Simulation summary

Q: What does r2SCAN give for intermetallic Ti4Nb4Pt in Fmmm?
A: The Fermi-level density of states is 1.00 per eV per atom.

Task: estimate the r2SCAN result for bismuth chromium sulfide (Bi2CrS4) in C2/m.
Answer: Fermi-level density of states 0.077 per eV per atom

Task: estimate the r2SCAN result for YNi2Zn4 in P42/mnm.
Answer: Fermi-level density of states 0.40 per eV per atom

Q: What does r2SCAN give for intermetallic CaMg3Rh2 in P6/mmm?
A: The Fermi-level density of states is 0.42 per eV per atom.

Task: estimate the r2SCAN result for intermetallic V3CoRu2 in P4/mmm.
Answer: Fermi-level density of states 0.84 per eV per atom

Task: estimate the r2SCAN result for intermetallic SrPd2Cu3 in P6/mmm.
Answer: Fermi-level density of states 0.30 per eV per atom

Q: What does r2SCAN give for ScNb2Mn9 in C2/m?
A: The Fermi-level density of states is 0.63 per eV per atom.

Q: What does r2SCAN+rVV10 give for thallium europium selenide (TlEu2Se3) in Immm?
A: The Fermi-level density of states is 1.15 per eV per atom.

Q: What does r2SCAN+U give for Ca2YbCu2O4Cl2 in I4/mmm?
A: The Fermi-level density of states is 0.53 per eV per atom.

Q: What does r2SCAN give for YCuZn in C2/m?
A: The Fermi-level density of states is 0.58 per eV per atom.

Q: What does r2SCAN give for intermetallic CaYAg6 in Pm-3?
A: The Fermi-level density of states is 0.59 per eV per atom.

Q: What does r2SCAN give for lanthanum rhodium palladium germanide (LaRhPdGe2) in P4/nmm?
A: The Fermi-level density of states is 0.40 per eV per atom.

Q: What does r2SCAN give for LaNiRhB2C in I-4m2?
A: The Fermi-level density of states is 0.17 per eV per atom.

Q: What does r2SCAN give for Rb2USb3O12 in R-3m?
A: The Fermi-level density of states is 0.36 per eV per atom.

Task: estimate the r2SCAN result for Nb5GaB2 in I4/mcm.
Answer: Fermi-level density of states 0.48 per eV per atom

Task: estimate the r2SCAN result for Y4AlSi4 in C2/m.
Answer: Fermi-level density of states 0.45 per eV per atom

Q: What does r2SCAN give for BaCo2In9 in P6/mmm?
A: The Fermi-level density of states is 0.18 per eV per atom.

Q: What does r2SCAN give for intermetallic SrPdSn in Pnma?
A: The Fermi-level density of states is 0.38 per eV per atom.

Q: What does r2SCAN give for intermetallic La3InGa3 in C2/m?
A: The Fermi-level density of states is 0.55 per eV per atom.

Q: What does r2SCAN give for intermetallic Sc4PtGa3 in P4/mmm?
A: The Fermi-level density of states is 0.36 per eV per atom.

Q: What does r2SCAN give for intermetallic Ba2Pt7In12 in P-6?
A: The Fermi-level density of states is 0.35 per eV per atom.

Task: estimate the r2SCAN result for Y2Pt8Sb in Amm2.
Answer: Fermi-level density of states 0.42 per eV per atom

Task: estimate the r2SCAN result for intermetallic Zr3AuZn3 in Imm2.
Answer: Fermi-level density of states 0.63 per eV per atom

Task: estimate the r2SCAN result for TiNiRhCu in Pmmm.
Answer: Fermi-level density of states 0.21 per eV per atom